We ran LAK on r2SCAN geometries on an O atom (bonded to 2 In and 1 Ga at 1.86 to 2.13 Å) in reduced-density amorphous InGaZnO₄ (ρ = 4.75 g cm⁻³) (defect-free, quenched sample 8) (remark: such values missed their lab check; a learned potential made the glass) and found that its quadrupole coupling C_Q of ¹⁷O is 4.29 MHz.